We ran r2SCAN meta-GGA on Ta2WB2 in P4/mbm and found that its density is 15.49 g/cm³, its cohesive energy is 7.98 eV/atom and its states at Fermi level is 0.188 per eV per atom.